compound, case, theory, remark, log10 of the rate constant (s⁻¹) for reaction from the adsorbed state at 100 °C, log10 of the rate constant (s⁻¹) for reaction from the adsorbed state at 200 °C, log10 of the rate constant (s⁻¹) for reaction from the adsorbed state at 300 °C, log10 of the rate constant (s⁻¹) for reaction from the adsorbed state at 400 °C
α-cristobalite SiO2(101) with a single-silanol density of 4.9 nm⁻², "reaction Y-O-H* + Zr(NMe2)4 → Y-O-Zr(NMe2)3* + HNMe2 (next cycle's ligand exchange; following O-H* + YCp3 → O-Y(C5H5)2* + CpH and then O-Y(C5H5)2* + H2O → O-Y(C5H5)(OH)* + CpH and then O-Y(C5H5)(OH)* + H2O → O-Y(OH)2* + CpH; the grafted Y is bonded to three O and one OH of the surface), A_cell = 1.63 nm²", transition-state theory on RPBE//r²SCAN+rVV10, "r2SCAN+rVV10 missed its lab check on barriers; a barrierless path may exist; a lower path may exist; a surface group had already gained or lost an atom, unlike in the equation; the starting fragment isn't quite the equation's", 7.9, 9.0, 9.7, 10.1